With LAK on r2SCAN geometries, we obtain for an O atom (bonded to 1 In, 1 Ga and 2 Zn; to 1 In, 1 Ga and 1 Zn without the defect; 2.52 Å from the defect) at an O vacancy holding two H (charge +2; as one H on metal and a hydroxyl; the missing O was bonded to 1 Ga and 2 Zn; nearest metals Ga at 2.1 Å, Zn at 2.2 Å, Zn at 2.5 Å, Zn at 3.3 Å and Ga at 3.9 Å) in low-density non-crystalline InGaZnO₄ (mass density 5.53 g/cm³) (remark: such values missed their lab check; a learned potential made the glass; the sign means little, as η is near 1) a quadrupole coupling C_Q of ¹⁷O of 2.53 MHz.